Relaxed structures from a DFT study of the reaction SiH4* → SiH3* + H* on Si-terminated Mo3Si(110) precovered with 8.9 Cl per nm²

They can include metastable forms and reference structures, such as a clean host or a free molecule. Learned potentials proposed many of the starting structures, and made any amorphous part.

A slab (Cl12Mo48Si24), relaxed in rev-vdW-DF2 with the first 32 atoms held:
84
Lattice="11.9807 0 0 -3.9936 11.2955 0 0 0 25" pbc="T T F"
Si 5.99 0 6
Si 9.984 1.412 6
Si 1.997 2.824 6
Si 5.99 4.236 6
Si -1.997 5.648 6
Si 1.997 7.06 6
Si 5.99 8.472 6
Si -1.997 9.884 6
Mo 0.499 0.706 6.865
Mo 3.494 0.706 6.865
Mo -0.499 3.53 6.865
Mo 8.486 3.53 6.865
Mo 4.493 6.354 6.865
Mo 7.488 6.354 6.865
Mo 0.499 9.178 6.865
Mo 3.494 9.178 6.865
Mo 7.987 0.706 7.729
Mo 5.99 2.118 7.729
Mo 3.994 3.53 7.729
Mo 1.997 4.942 7.729
Mo 0 6.354 7.729
Mo -1.997 7.766 7.729
Mo 7.987 9.178 7.729
Mo 5.99 10.589 7.729
Mo 1.498 2.118 8.594
Mo 10.483 2.118 8.594
Mo 6.489 4.942 8.594
Mo 9.485 4.942 8.594
Mo 2.496 7.766 8.594
Mo 5.491 7.766 8.594
Mo -1.498 10.589 8.594
Mo 1.498 10.589 8.594
Si 11.964 0.027 9.43
Si 4.008 1.425 9.416
Si 0.006 4.251 9.421
Si 3.977 5.643 9.431
Si 8.02 7.077 9.437
Si 0.015 8.453 9.402
Si 4.014 9.913 9.409
Si 7.978 2.812 9.458
Mo 2.544 3.583 10.333
Mo -1.439 6.433 10.344
Mo -2.528 9.137 10.329
Mo 6.567 9.259 10.299
Mo 9.405 0.684 10.425
Mo 6.544 0.779 10.361
Mo 5.456 3.487 10.406
Mo 1.437 6.256 10.413
Mo 2.01 0.71 11.11
Mo 0.029 2.15 11.121
Mo 9.968 3.543 11.112
Mo 7.96 4.95 11.105
Mo 6.005 6.416 11.081
Mo 4.01 7.783 11.066
Mo 2.008 9.175 11.081
Mo 0.002 10.598 11.102
Mo 4.438 1.923 12.046
Mo 3.622 5.046 12.027
Mo -0.383 8.008 12.008
Mo 4.339 10.383 12.04
Mo 7.668 10.7 12.027
Mo 8.422 7.734 12.1
Mo 7.399 2.273 12.207
Mo 0.308 4.67 12.167
Si 9.926 5.628 12.642
Si 2.031 7.131 12.728
Si 6.072 8.502 12.697
Si 10.104 1.428 12.754
Si 2.047 2.767 12.793
Si 1.991 11.114 12.804
Si 6.067 4.607 12.891
Si -1.984 9.902 12.857
Cl 5.689 2.53 14.081
Cl 11.28 0.334 14.35
Cl 8.887 2.374 14.339
Cl 3.189 6.072 14.323
Cl 0.535 7.841 14.314
Cl 9.285 6.672 14.407
Cl 4.879 9.364 14.37
Cl 0.095 4.637 14.513
Cl 2.307 2.331 14.831
Cl 6.366 5.398 14.841
Cl -1.767 10.151 14.932
Cl 1.781 10.841 14.882
